Simulation summary

Compound & System & Functional & Remark & Result \\
\hline
(110) SrTiO3/CaTiO3 perovskite SL & 1 and 3 cation planes in turn, stress-free, space group Pcc2, pseudocubic axes a ≤ b, single domain at 0 K and fixed strain & DFT (LDA) & the same calculation in r2SCAN+rVV10 missed its lab check; the cell is polar, so this may be a frozen ferroelectric's response; omits the quantum motion that keeps real SrTiO3 non-polar & Tr(ε_static)/3 111; out-of-plane static relative permittivity 138; zero-frequency relative permittivity along a 141; ε_b(0) 141; zero-frequency relative permittivity for E ∥ c 50.6 \\
ZrO2:Sc,H (P21/c monoclinic) with 3.12% cation-site Sc and 1.56% anion-site H & fully relaxed, single Zr31ScO63H SQS & DFT-PBEsol & - & mean static dielectric constant at fixed strain 20.3; smallest principal static relative permittivity, strain-clamped 16.8; middle eigenvalue of the static dielectric tensor at fixed strain 21.2; largest principal low-frequency dielectric constant, clamped (fixed strain) 22.9 \\
Ba4Ti3O10 in the Ruddlesden-Popper structure & (001) film at +2% biaxial strain, space group Fmm2, the ideal Ruddlesden-Popper cell's axes a ≤ b, single domain at 0 K and fixed strain & DFT (LDA) & the same calculation in r2SCAN+rVV10 missed its lab check; the cell is polar, so this may be a frozen ferroelectric's response & Tr(ε_static)/3 36.3; static dielectric constant perpendicular to the film 28.6; zero-frequency relative permittivity along a 40.1; ε_b(0) 40.1; zero-frequency relative permittivity for E ∥ c 28.6 \\
Pca2₁ ZrO2 with 6.25% Al on cation sites and 3.12% Cl on anion sites & fully relaxed, single Zr30Al2O62Cl2 SQS & DFT-r2SCAN & - & mean static dielectric constant at fixed strain 27.2; static k value along the long a-axis at fixed strain 20.2; strain-clamped static dielectric constant ε_bb 29.2; static dielectric constant along the polar c axis at fixed strain 32.1 \\
anatase-type TiO2 with Ti-site co-doping by 1 Lu and 1 Ta per 16 formula units & minimum-energy configuration found, unstressed, SG Pm, ideal anatase axes a ≤ b, single-domain, T = 0 K, clamped strain & DFT (LDA) & the same calculation in r2SCAN+rVV10 missed its lab check & Tr(ε_static)/3 91.2; zero-frequency relative permittivity along a 183; ε_b(0) 66.1; zero-frequency relative permittivity for E ∥ c 24.3 \\
HfO2 with the monoclinic P21/c structure and dual cation substitution by Y (6.25%) and W (3.12%) & fully relaxed, single Hf29Y2WO64 SQS & r2SCAN+rVV10 & - & mean static dielectric constant at fixed strain 17.9; smallest principal static relative permittivity, strain-clamped 14.5; middle eigenvalue of the static dielectric tensor at fixed strain 18.8; largest principal low-frequency dielectric constant, clamped (fixed strain) 20.6 \\
Pca2₁ HfO2 with 6.25% Y on cation sites and 3.12% H on anion sites & fully relaxed, single Hf30Y2O62H2 SQS & r2SCAN+rVV10 & - & mean static dielectric constant at fixed strain 20.8; static k value along the long a-axis at fixed strain 18.4; strain-clamped static dielectric constant ε_bb 22.0; static dielectric constant along the polar c axis at fixed strain 21.9 \\
yttrium–silicon co-doped tetragonal ZrO2 (P42/nmc), on 12.5% and 6.25% of cation sites respectively, with 3.12% of O sites vacant as compensation & fully relaxed, single Zr26Y4Si2O62 SQS & DFT (LDA) & the same calculation in r2SCAN+rVV10 missed its lab check; the tetragonal cell is distorted, and is tetragonal only on average & mean static dielectric constant at fixed strain 29.4; smallest principal static relative permittivity, strain-clamped 26.0; middle eigenvalue of the static dielectric tensor at fixed strain 28.9; largest principal low-frequency dielectric constant, clamped (fixed strain) 33.5 \\
C-doped tetragonal (P42/nmc) ZrO2 with C on 3.12% of anion sites and charge-compensating O vacancies on 3.12% of O sites & no external stress, supercell composition Zr32C2O60 & DFT-HSE06 & the same calculation in r2SCAN+rVV10 missed its lab check & mean static dielectric constant at fixed strain 43.3; smallest principal static relative permittivity, strain-clamped 21.1; middle eigenvalue of the static dielectric tensor at fixed strain 51.4; largest principal low-frequency dielectric constant, clamped (fixed strain) 57.6 \\
ZrO2:Sc (Pca2₁, 12.5% cation-site substitution, 3.12% of O sites vacant for charge balance) & (111) film, ε_xx = ε_yy = 0%, single SQS cell (Zr28Sc4O62) & DFT-r2SCAN & not checked against measurements; the polar phase is strongly distorted & mean static dielectric constant at fixed strain 30.1; static relative permittivity ε_r along the film normal at constant strain 29.2; average ion-clamped dielectric constant ε_∞ 4.92; static k value along the long a-axis at fixed strain 21.6; strain-clamped static dielectric constant ε_bb 27.9; static dielectric constant along the polar c axis at fixed strain 40.9 \\
HfO2 with the monoclinic P21/c structure and dual cation substitution by Sc (6.25%) and P (6.25%) & fully relaxed, single Hf28Sc2P2O64 SQS & DFT-PBEsol & - & mean static dielectric constant at fixed strain 17.7; smallest principal static relative permittivity, strain-clamped 15.0; middle eigenvalue of the static dielectric tensor at fixed strain 17.3; largest principal low-frequency dielectric constant, clamped (fixed strain) 21.0 \\
monoclinic HfO2, space group P21/c, doped with yttrium (12.5% of cation sites) and containing 3.12% compensating oxygen vacancies & in-plane lattice fixed to the polar phase's (001) plane at -2% biaxial strain, most stable orientation of this phase, one Hf28Y4O62 special quasirandom structure & DFT (LDA) & not checked against measurements & mean static dielectric constant at fixed strain 16.5; out-of-plane static permittivity at fixed strain, long axis along the film normal and twofold axis in plane 14.7; average ion-clamped dielectric constant ε_∞ 4.88; smallest principal static relative permittivity, strain-clamped 14.5; middle eigenvalue of the static dielectric tensor at fixed strain 17.0; largest principal low-frequency dielectric constant, clamped (fixed strain) 18.0 \\